Pt3Rh(110) surface (space group P4/mmm, #123), film 7.8 angstroms in thickness by DFT-LDA -> work function φ 5.73 eV
Cu2InMnSe4 (space group I-42m), Ga substituting for In, 1 in 4 by PBEsol+DMFT -> maximum PM-phase persistent d-shell moment 4.220 μ_B, maximum instantaneous local moment of a d shell 4.300 μ_B
Au2Nb(10-10) surface (space group P6/mmm, #191), film 12.0 angstroms in thickness by GGA-PBEsol -> electronic DOS in a window of about ±0.2 eV centered on the Fermi energy 0.843 states/eV per atom
Cd2MgS2Se (space group Cm, #8), neutral vacant S site (site 1 of 4), 36-atom simulation cell by r²SCAN+D3(BJ) -> calculated largest Eg near the Fermi energy 2.107 eV, calculated occupied-unoccupied gap 2.107 eV
CaSrO2 (space group P4/mmm, #123), N incorporated on the O sublattice (next to 2 Ca and 4 Sr), substitution level 1/16 by r²SCAN+D3(BJ)-ATM -> total spin moment ms of the cell 1 μ_B, largest single-site spin moment (m_max) 0.813 μ_B
BiHfSr2O6 (space group P21/c, #14) by r²SCAN+rVV10 (remark: doubtful: a missing or small moment may come from starting with too little spin, or none) -> electronic DOS in a window of about ±0.4 eV centered on the Fermi energy 0.211 states/eV per atom
AgPt2Se3 (space group P-3m1, #164) by SOGGA11-X (remark: doubtful) -> calculated largest Eg near the Fermi energy 1.952 eV, calculated occupied-unoccupied gap 1.952 eV
WZrSi (space group Pnma, #62) by r²SCAN -> average volume per atom 16.9 A^3/atom
Cd2SSe(010) surface (space group Pmmn, #59), film 11.0 angstroms in thickness by MS-PBEl -> calculated minimum direct energy gap 0.398 eV
Rh5V4, (100)-cut slab, ~8 Å thick ({110} of the parent cubic lattice), outermost Rh replaced by Ru by r²SCAN -> calculated band gap 0.00 eV
alpha-ZrSi(110) surface, film 8.3 angstroms in thickness by GGA-PBEsol -> surface formation energy 2.07 J/m^2
Bi2Ge2O7(110) surface (space group C2/m, #12), film 17.0 angstroms in thickness by r²SCAN+D3(BJ) -> VBM depth below vacuum 6.40 eV